{"compound": "W at the Σ17 (410)[001] symmetric tilt grain boundary in fcc Cu", "system": "one solute atom per 0.79 nm²", "method": "r2SCAN", "remark": "this method missed its lab check", "E_seg,min (from a bulk Cu substitutional site, negative if bound) [eV]": -0.70}
{"compound": "silicon segregated at the Cu(001)∥TiN(001) coincidence interface", "system": "one impurity atom per 0.83 nm², near-coincidence match of 13:9 surface cells, in-plane rotation 33.7°, misfit accommodated by straining TiN 1.5% and 1.5%", "method": "RPBE", "remark": "not checked against measurements; an idealized interface, with no sites tried inside the TiN", "E_seg,min (from a bulk Cu substitutional site, negative if bound) [eV]": -0.34}